Computed values

Formula  System  Method  Hirshfeld charge of the Ga atom (as an adatom) [e]  Hirshfeld charge of the Ga atom (in the top layer) [e]
clean Si(001)-2×1, with its top layer of Sb  reaction Ga (adatom) + Sb (top layer) → Ga (top layer) + Sb (adatom) (incorporation of an adatom), 2.36 nm² cell  r2SCAN+rVV10  0.12  0.07